DFT results

Formula  System  Functional  Result
intermediate along the protonolysis pathway W(NH$_{2}$)$_{2}$Cl$_{4}$(g) + NH$_{3}$(g) → W(NH$_{2}$)$_{3}$Cl$_{3}$(g) + HCl(g)  singlet spin state, no reacting bonds other than H–N (old) and W–N (new)  ωB97X-D3(BJ)  ΔS(298 K, 1 bar) relative to separated reactants -138.3 J/(mol K); net Hirshfeld charge on the first reactant moiety -0.23 e
gas-phase ZrF$_{4}$ + SiF$_{2}$ → Zr(SiF$_{3}$)F$_{3}$ insertion intermediate  spin singlet, original and newly formed bonds coexisting  ωB97X-D3(BJ)  ΔS(298 K, 1 bar) relative to separated reactants -169.8 J/(mol K); length of the extra zirconium-fluorine bond connecting the two reaction partners 2.27 Å; Mayer bond order of the additional Zr–F bond between the two reactants 0.27; net Hirshfeld charge on the first reactant moiety -0.03 e
pre-reaction complex of the gas-phase protolysis ZrF$_{4}$ + HN(CH$_{3}$)$_{2}$ → Zr(N(CH$_{3}$)$_{2}$)F$_{3}$ + HF  2S+1 = 1  ωB97X-D3(BJ)  ΔS(298 K, 1 bar) relative to separated reactants -154.4 J/(mol K); net Hirshfeld charge on the first reactant moiety -0.27 e
prereaction complex for the ligand exchange HfH$_{3}$(CH$_{3}$O)(g) + AlH$_{3}$(g) → HfH$_{4}$(g) + AlH$_{2}$(CH$_{3}$O)(g)  2S+1 = 1  ωB97X-D3(BJ)  ΔS(298 K, 1 bar) relative to separated reactants -138.8 J/(mol K); length of the extra hafnium-aluminum bond connecting the two reaction partners 2.67 Å; Mayer bond order of the additional Hf–Al bond between the two reactants 0.48; length of the extra hafnium-hydrogen bond connecting the two reaction partners 2.24 Å; Mayer bond order of the additional Hf–H bond between the two reactants 0.24; length of the extra hydrogen-aluminum bond connecting the two reaction partners 1.67 Å
reactant complex of the gas-phase abstraction Ru(cymene)(chd) + OH → Ru(cyclo[CH2CHCHCHCHCH])(cymene) + H2O  doublet; chd: 1,3-cyclohexadiene, cymene: p-cymene  ωB97X-D3(BJ)  ΔS(298 K, 1 bar) relative to separated reactants -137.6 J/(mol K); length of the extra ruthenium-oxygen bond connecting the two reaction partners 1.95 Å; Mayer bond order of the additional Ru–O bond between the two reactants 0.88; net Hirshfeld charge on the first reactant moiety 0.31 e; sum of atomic spin populations over the first reactant 0.85
prereaction complex for the ligand exchange TaBr$_{5}$(g) + SiH$_{2}$I$_{2}$(g) → TaBr$_{4}$I(g) + SiH$_{2}$BrI(g)  2S+1 = 1  ωB97X-D3(BJ)  ΔS(298 K, 1 bar) relative to separated reactants -167.7 J/(mol K); net Hirshfeld charge on the first reactant moiety -0.18 e
pre-reactive complex for the protonolysis reaction Ta(CH$_{3}$O)$_{5}$ + N$_{2}$H$_{4}$ → Ta(NH$_{2}$NH)(CH$_{3}$O)$_{4}$ + CH$_{3}$OH in the gas phase  2S+1 = 1  ωB97X-D3(BJ)  ΔS(298 K, 1 bar) relative to separated reactants -163.6 J/(mol K); net Hirshfeld charge on the first reactant moiety -0.20 e
pre-reactive complex for the protonolysis reaction Mo(CH$_{3}$O)Cl$_{4}$ + CH$_{3}$OH → Mo(CH$_{3}$O)$_{2}$Cl$_{3}$ + HCl in the gas phase  doublet state  ωB97X-D3(BJ)  ΔS(298 K, 1 bar) relative to separated reactants -172.3 J/(mol K); net Hirshfeld charge on the first reactant moiety -0.19 e; sum of atomic spin populations over the first reactant 1.00